## V2Rh3PtGe2 (P-4m2)
GGA-PBE results
net magnetic moment: 0.00 μB per atom

## LiIrGe (Fdd2)
r²SCAN results
net magnetic moment: 0.00 μB per atom

## BaPt5Sb3 (Cmcm)
r²SCAN results
net magnetic moment: 0.00 μB per atom

## Ta2Ni9Zn (P4/mmm)
r²SCAN results
net magnetic moment: 0.00 μB per atom

## lutetia (Pmma)
GGA-PBE results
net magnetic moment: 0.00 μB per atom

## Li2CuBN2 (P-3m1)
r²SCAN results
net magnetic moment: 0.00 μB per atom

## Cu9O8 (Pmmm)
r²SCAN results
net magnetic moment: 0.00 μB per atom

## Ni2Sc9Te8 (P-3m1)
r²SCAN results
net magnetic moment: 0.02 μB per atom